Simulation summary

Task: estimate the DFT-r2SCAN result for B20 GaPt (remark: metallic, and in good metals electrons carry most of the heat).
Answer: electronic thermal conductivity by Wiedemann Franz at 300 K 26 W/(m K), bulk over shear modulus 3.07, longitudinal sound speed 4.31 km/s, transverse sound speed 2.05 km/s, mean sound speed 2.31 km/s, Debye temperature 280 K and minimum lattice thermal conductivity 0.77 W/(m K)

Task: estimate the DFT-r2SCAN result for InCo5La12 (No. 71).
Answer: magnetisation 0.015 T and spin polarisation at Fermi level 3 %

Q: What does DFT-r2SCAN give for MnTaSi (No. 38)?
A: The calculated band gap with spin-orbit coupling is 0.00 eV.

Q: What does DFT-r2SCAN give for Ir2PdMgO6 (No. 65)?
A: The reflectance (450 nm) is 29 %, the reflectance (550 nm) is 22 %, the reflectance (633 nm) is 21 % and the reflectance (650 nm) is 21 %.